Calculated properties

cubic boron nitride (F-43m), N self-interstitial, charge 0, spin 1/2, about D2 symmetry, nucleus: B with 4 N at 1.53 to 1.57 Å, 3.58 Å from the atom with the most spin, mean of 4 alike / PBEsol on HSE06 geometries / a_iso(¹¹B): 7.39 MHz / ¹¹B anisotropic hyperfine constant b (A∥ = a + 2b): 1.22 MHz / e²qQ/h for ¹¹B: 0.19 MHz / N↑ − N↓ in the atom's Voronoi cell: 0.009 electrons